First-principles data

compound; symmetry; method; remark; lowest optical phonon at the zone centre (negative if imaginary) [cm⁻¹]
trigonal Cd6S2Se3Te; P31m; Stillinger-Weber (force field); -; 74.24
NbSn2S4Se2; C2/m; rVV10; -; -82.34
cubic TiNbWAl; F-43m; GGA-PBEsol; -; 158.5
monoclinic Ti2TaMo6; C2/m; PET-MAD-S 1.6 (machine-learned potential); -; 100.8
trigonal PbZnTe2; P3m1; PET-OMAD-S+D3(BJ) (machine-learned potential); -; 17.05
trigonal Na2Ta2SeS3; P3m1; GGA-PBEsol; -; 39.25
SrMnNiGe2; I-4m2; PET-OMat-S (machine-learned potential); -; 120.8
Sc3SbSe2; C2/c; GGA-PBEsol; -; 68.21
MgHg2Te3; Cmc21; MACE-MPA-0 (machine-learned potential); -; 23.50
trigonal Hf3C2N; P-3m1; PET-OMAD-S (machine-learned potential); -; 103.0
monoclinic Mo4S5Se2Te; Pm; PET-MAD-S 1.6+D3(BJ) (machine-learned potential); -; 76.79
triclinic La3Ag3In; P-1; GGA-PBEsol; doubtful: it relaxed to a cell whose proportions differ from the given one's by over 8%; 23.70
cubic Fr2NiCl6; Fm-3m; PET-MAD-S 1.6 (machine-learned potential); -; 55.25
hexagonal Ba2Cu6P3; P-62m; SevenNet-0 (machine-learned potential); -; 53.78
hexagonal Co2PdNi; P-6m2; PET-OMat-S (machine-learned potential); -; 50.08
trigonal Au7Ag2; P-31m; SevenNet-l3i5 (machine-learned potential); -; 36.24
Co3AlSi5; C2/c; PET-OMat-S (machine-learned potential); -; 130.8
Mn2Ga2Se5; P-3m1; rVV10; not the ground state; 28.56
tetragonal Hf2PdCu2; P4/mbm; SevenNet-l3i5 (machine-learned potential); doubtful: it relaxed to a cell whose proportions differ from the given one's by over 8%; 42.90
tetragonal Ta4Ru5Zn; P4/mmm; GGA-PBEsol; -; 54.32
rhombohedral Co2Pd3; R-3m; SevenNet-l3i5 (machine-learned potential); -; 58.15
Pb7S2Se2Te3; P-1; MACE-MPA-0 (machine-learned potential); -; -31.83
Pt3S2Se2Te2; C2/m; PET-MAD-S 1.6 (machine-learned potential); doubtful: it relaxed to a cell whose proportions differ from the given one's by over 8%; 53.24
tetragonal Fr2RbNbTe4; I-42m; GGA-PBEsol; -; 24.31